First-principles data

| Compound | System | Theory | Remark | Result |
|---|---|---|---|---|
| As-substituted 3C-SiC (F-43m) at a doping level of 1.5×10²¹ atoms/cm³ (3.12% of C lattice positions) | regularly spaced neutral dopants, constrained to the pristine r2SCAN cell, no SO coupling | LAK on r2SCAN geometries | not checked against measurements | zone-folding-corrected Fermi velocity ratio v$_F$(doped)/v$_F$(undoped band) 1.02; Bloch spectral weight of the unfolded band at the Fermi level E$_F$ 82 %; contribution of arsenic orbitals to the band on the Fermi surface (FS) 3.2 %; projection of the pristine host band onto the atom the dopant replaces, at the Fermi surface 0.8 % |
| CHOH adsorbed on Al-terminated theta-CuAl$_2$(001) | - | RPBE//rev-vdW-DF2 | the same calculation in rev-vdW-DF2 missed its lab check | energy of formation from CH$_4$(g), H$_2$O(g) and H$_2$(g) 1.53 eV |
| amorphous indium gallium zinc oxide with an atomic ratio of In:Ga:Zn = 1:1:4 | O atom (neighbours Ga at 1.85 Å (which has 3 O), Ga at 1.90 Å (4 O), In at 2.14 Å (5 O); 2.93 Å from the defect) at an O vacancy holding one H (charge -1; as H on metal; the missing O was bonded to 1 Ga and 3 Zn; nearest metals Ga at 1.7 Å, Zn at 2.0 Å, Zn at 2.5 Å, Zn at 2.6 Å and Zn at 3.3 Å) | LAK on r2SCAN geometries | such values missed their lab check; a learned potential made the glass; it may ionize in a larger cell; metals trap two of the electrons, and in HSE06 such forms are almost never as stable as charge +1; includes a lasting rearrangement of the glass | ¹⁷O quadrupole coupling constant (C_Q) 4.73 MHz; electric field gradient asymmetry parameter 0.36 |
| Mo(110), with half a layer of O in threefold hollows (2×1) | surface Mo atom (bonded to O and 10 Mo, and to O of the adsorbate; 1.1 Å below the adsorbate-free surface's top heavy atom; one of 3 alike) beside reacted RuO4 (split into O3Ru (on Mo) and O (on Mo)), coverage 0.89 per nm² | PBEsol ΔSCF on r2SCAN+rVV10 geometries | its lab check passed, but had no case like this; other products may be lower | Mo 3d5/2 BE (vs. E$_F$, one-point calibration to experiment) 228.18 eV; Mo 3d5/2 binding energy shift relative to the substrate peak 0.28 eV |
| baddeleyite-type HfO$_2$ | complex of Sc on the Hf site and the H interstitial, spin-polarized, total moment 1 μB at charge state -1 and 0 μB at charge state -2 | HISS | one charge is never the lowest (negative U); the pair isn't bound at some charges; such values missed their lab check | lattice relaxation energy in charge state -1, starting from the relaxed structure of charge state -2 1.97 eV; lattice relaxation energy in charge state -2, starting from the relaxed structure of charge state -1 3.52 eV |
| bare β-Si3N4(10-10) | recoil ejection of N from the surface, nitrogen at the very top of the slab, attached through 2 N–Si bonds, recoiling perpendicularly outward, 0 K, 1.32 nm² cell | r2SCAN molecular dynamics | not checked against measurements | outward kinetic energy of the emitted nitrogen atom far from the surface, estimated for a recoil of 10.2 eV 0.81 eV; outward kinetic energy of the emitted nitrogen atom far from the surface, estimated for a recoil of 11.4 eV 2.39 eV |
| isolated W adatom on Cu(100) under 1.5% biaxial tensile strain | - | RPBE | not checked against measurements; functionals disagree on its spin | lowest-barrier direction's hop activation energy 0.693 eV; exchange diffusion barrier with a surface atom 0.327 eV |
| hydroxyl-covered hexagonal La$_2$O$_3$(0001) (OH coverage 10.0 nm⁻²) | reaction OH* + BuSH → SBu* + H2O (BuSH = butanethiol), surface cell area 1.20 nm², p = 10 Pa | transition-state theory on optB88-vdW//r2SCAN+rVV10 | r2SCAN+rVV10 missed its lab check on sticking probabilities; an upper limit; includes a rearrangement of the surface; no saddle was found; the slab has a lower form; the surface has many forms, and lower ones may exist | log10 of the site-normalized net reaction rate in s⁻¹ at 150 °C, with competing channels neglected 4.4; log10 of the site-normalized net reaction rate in s⁻¹ at 250 °C, with competing channels neglected 4.2; log10 of the site-normalized net reaction rate in s⁻¹ at 350 °C, with competing channels neglected 4.0; log10 of the site-normalized net reaction rate in s⁻¹ at 450 °C, with competing channels neglected 3.9 |